Compound & Symmetry & Functional & Mean Bader charge (Sc) [e] & Mean Bader charge (Zr) [e] & Mean Bader charge (Al) [e] \\
\hline
Sc3Zr2Al & Cmmm & r2SCAN & 1.00 & -0.57 & -1.86 \\